Calculated properties

compound & space group & system & functional & result \\
\hline
disilicon dinitride oxide (Si2N2O) & Cmc21, #36 & phosphorus–hydrogen complex (P_Si–H_i), charge state 0, C1 symmetry & PBEsol at r²SCAN's lattice & H–P bond length at the defect 1.434 Å \\
zinc-blende gallium monophosphide & - & zinc–hydrogen complex (Zn_Ga–H_i), q = 0, C3v & r2SCAN meta-GGA & H–P bond length at the defect (64-site supercell, single k-point) 1.408 Å; total spin moment m_spin 0 μB \\